Computed values

We ran r2SCAN+rVV10 on Cs4Bi2CuCl12 in C2/m and found that its net magnetization is 0.00 μB/atom.
We ran r2SCAN meta-GGA on LaNb₂Ni₉ in No. 166 and found that its net magnetization is 0.00 μB/atom.
We ran r2SCAN+U on NaCeMo₂O₈ in No. 82 and found that its net magnetization is 0.08 μB/atom.
We ran r2SCAN+U on Li₃UO₄ in No. 139 and found that its net magnetization is 0.00 μB/atom.
When Li₂FeO₃ in No. 5 is calculated with r2SCAN+U, the net magnetization is 0.00 μB/atom.
When Li₂Mn₃SbO₈ in No. 12 is calculated with r2SCAN+U, the net magnetization is 0.29 μB/atom.
When MgTi₄S₈ in No. 166 is calculated with r2SCAN meta-GGA, the net magnetization is 0.07 μB/atom.
We ran r2SCAN+rVV10 on ZnMnGa₄Se₈ in No. 81 and found that its net magnetization is 0.00 μB/atom.